DFT results

Crystal & Space group & Case & Functional & Remark & Result \\
\hline
rhombohedral MgZnAsI & R-3m & - & PET-OMat-S+D3(BJ) (machine-learned potential) & - & enthalpy of formation -0.69 eV/atom \\
tetragonal ordered BeS0.5Se0.5 & P-4m2 & +2% (100) biaxial strain & GGA-PBEsol & - & lowest optical phonon frequency at Γ (imaginary shown as negative) 180.1 1/cm; directionally averaged lattice thermal conductivity κL at 300 K 66.94 W/mK; κph(300 K) perpendicular to the c axis 72.84 W/mK; c-axis phonon thermal conductivity κph at T = 300 K 55.15 W/mK; directionally averaged lattice thermal conductivity at 300 K without isotope scattering 86.78 W/mK \\
Sn5Ge4Si3 & Cm & - & HSE & - & volume 26.9 Å³ per atom \\
trigonal ordered Mg0.25Cd0.75S0.5Te0.5 & P3m1 & - & r²SCAN & - & electron effective mass 0.15 m0 \\
GaY2BP4 & Pm & - & WC & - & density of states within about 0.2 eV of the Fermi energy 0.190 states/eV per atom \\
monoclinic InAlBP3 & Cm & - & PBEsol+D3 & without LO-TO splitting & highest-frequency Γ mode without LO–TO splitting 703 1/cm \\
rhombohedral Zn3Al2S5Se & R3 & - & EV93 & - & directionally averaged hole effective mass (harmonic mean) 1.353 m0 \\
triclinic ordered MgAgGaSe1.5S1.5 & P1 & - & r2SCAN+D3(BJ) & - & electron effective mass 0.19 m0 \\
trigonal MoVS2Se2 & P3m1 & under 2 GPa & r²SCAN & - & density of states within about 0.2 eV of the Fermi energy 0.151 states/eV per atom; spin polarization near the Fermi level -64.22 %; largest single-site spin moment (m_max) 1.008 μ_B \\
tetragonal CoNi2 & I4/mmm & +0.5% (001) biaxial strain & SevenNet-0 (machine-learned potential) & - & lowest optical phonon frequency at Γ (imaginary shown as negative) 165.0 1/cm \\
trigonal potassium aluminium molybdate & P-3m1 & - & HSE & - & calculated band gap 5.60 eV \\
tetragonal Ti2Rh & I4/mmm & -2% [001] uniaxial strain & r²SCAN & - & density of states within about 0.2 eV of the Fermi energy 0.448 states/eV per atom; Fermi-surface average of vF 4.165 10⁵ m/s; energy relative to the unstrained structure 3.704 meV atom⁻¹; uniaxial stress σ (positive in tension) -3.943 GPa \\